Calculated properties

Compound & Space group & Case & Functional & Remark & Result \\
\hline
cubic Sc$_{2}$O$_{3}$ & - & substitutional rhenium impurity at the scandium site, 8a site, CN = 6 (O), d$_{avg}$ = 2.12 Å & G0W0 from r2SCAN + r2SCAN relaxation energies & spin-orbit coupling matters here, and is left out; less sure for a partly filled d or f shell; a charge may not be stable; the host's gap may be too narrow; not converged with the cell's size; not checked against measurements & (-2/-1) defect level above the top of the valence band 5.51 eV \\
unsupported 6-cation-layer ZrO$_{2}$ (001) slab cleaved from the tetragonal P42/nmc phase & - & Miller indices referred to a 3.6 × 3.6 × 5.2 Å cell, 1 NH$_{3}$ adsorbed per 26 Å² surface cell on each side & r2SCAN+rVV10 & not checked against measurements; the film left that phase as it relaxed, and what it became depends on the search & excess normal force per unit width per face along the 5.08 Å cell edge (positive in tension) -3.36 N/m; half the slab's total excess 2D stress perpendicular to the 5.08 Å lattice vector (tensile positive) -2.33 N/m; absolute in-plane excess shear stress per surface parallel to the 5.08 Å cell edge 4.25 N/m \\
SiH3SiH2SiH2 adsorbed on Si-terminated tetragonal MoSi2(112) precovered with 3.6 (Cp) per nm² & - & 1.65 nm² cell & RPBE//rev-vdW-DF2 & the same calculation in rev-vdW-DF2 missed its lab check on clean surfaces; the layer rearranges into a higher form than its reference, and a lower one may exist; the search may have missed a lower arrangement of the layer & formation energy referenced to gas-phase SiH$_{4}$ and H$_{2}$ 1.24 eV \\
α-Al$_{2}$O$_{3}$ & R$\bar{3}$c, No. 167 & complex formed by a substitutional gallium impurity at the aluminum site and a substitutional chlorine impurity at the oxygen site, charge +2, spin 1/2, about C1 symmetry, nucleus: O with 3 Al at 1.86 to 2.01 Å, with the most spin & r2SCAN on HSE06 geometries & in a test radical the isotropic part was over 25% off the all-electron value & isotropic part of the ¹⁷O hyperfine tensor -77.8 MHz; anisotropic ¹⁷O hyperfine coupling constant b (A∥ = a + 2b) -86.1 MHz \\